First-principles data

r²SCAN+rVV10 predicts that a free-standing (210) film of 16 cation layers cut from rock salt (Fm-3m) MgO (2×1 cell, with 2 H2O taken up on each face per 39 Å² cell) (remark: not checked against measurements) has an average bond length d_avg of surface O coordinated to 5 metal atoms of 2.06 Å, a mean Bader charge of 5-coordinate oxygen at the surface of -1.65 e, an average bond length d_avg between surface OH and its 2 coordinating cations of 2.02 Å, a Bader group charge averaged over surface OH species with 2-fold cation coordination of -0.84 e, an average bond length d_avg between surface OH and its 4 coordinating cations of 2.10 Å and a Bader group charge averaged over surface OH species with 4-fold cation coordination of -0.87 e.
r²SCAN+rVV10 gives a free-standing (01-11) film of 6 cation layers cut from hexagonal (P-3m1) La2O3 (indexed on a 3.9 × 3.9 × 6.1 Å cell, 2×1 cell, with 1 NH3 taken up on each face per 55 Å² cell) (remark: not checked against measurements) an average bond length d_avg of surface O coordinated to 5 metal atoms of 2.64 Å, a mean Bader charge of 5-coordinate oxygen at the surface of -1.41 e, an average bond length d_avg between surface OH and its 3 coordinating cations of 2.59 Å and a Bader group charge averaged over surface OH species with 3-fold cation coordination of -0.78 e.